Computed values

Within GGA-PBE, TaMo2 [Fmmm, No. 69] (remark: doubtful: it includes the strain energy of another functional's geometry) is found to have a formation energy of -0.08 eV/atom.